r2SCAN+rVV10 gives triclinic C14H14N2O2S2 in No. 2 a calculated direct band gap of 3.14 eV.